First-principles data

r²SCAN+rVV10 gives the (0001) facet of MnCr2O8 (space group P-3, trigonal) an ionization potential of 8.97 eV.
r2SCAN predicts that the (01-12) facet of PbCdF6 (space group R-3, rhombohedral) has an ionization potential of 10.05 eV.
r2SCAN predicts that the (111) facet of ZrTaN3 (space group Ibca, orthorhombic) has an ionization potential of 5.48 eV.
r²SCAN+rVV10 predicts that the (010) facet of CuMgInTe3 (space group Cm, monoclinic) has an ionization potential of 5.07 eV.
r2SCAN gives the (112) facet of ordered AlAs0.5P0.5 (space group P-4m2, tetragonal) an ionization potential of 5.76 eV.
r2SCAN predicts that the (131) facet of LiBa2Fe2N3 (space group C2/c, monoclinic) has an ionization potential of 2.66 eV.
r2SCAN gives the (111) facet of Sc3AlO6 (space group Ia-3, cubic) an ionization potential of 6.37 eV.
r2SCAN predicts that the (321) facet of CsCl-type potassium bromide has an ionization potential of 5.88 eV. Experiment gives KBr (Fm-3m) an ionisation energy of 8.37 eV (photoelectric threshold).
r2SCAN predicts that the (010) facet of NdMg2FeO6 (space group Pc, monoclinic) (remark: 4f levels left out) has an ionization potential of 6.04 eV.
r²SCAN+rVV10 predicts that the (001) facet of Cs2WS4 (cesium tetrathiotungstate) (space group Pnma, orthorhombic) has an ionization potential of 5.16 eV.
r2SCAN predicts that the (11-20) surface of K2BaMnV2O8 (space group P-3m1) has an ionization potential of 5.02 eV.
r²SCAN+rVV10 predicts that the (010) facet of Hf(CN2)2 (hafnium carbodiimide) (space group Pbcn, orthorhombic) has an ionization potential of 6.82 eV.
r2SCAN predicts that the (100) facet of MgB2O4 (magnesium metaborate) (space group C2/c, monoclinic) has an ionization potential of 7.15 eV.
r2SCAN predicts that the (110) facet of Mg2Te3O8 (space group C2/c, monoclinic) has an ionization potential of 6.49 eV.
r2SCAN predicts that the (102) facet of ZnGa2SiAs4 (space group I-42m, tetragonal) has an ionization potential of 5.22 eV.
r2SCAN gives the (100) surface of ScIrO4 (space group P21/c) an ionization potential of 5.45 eV.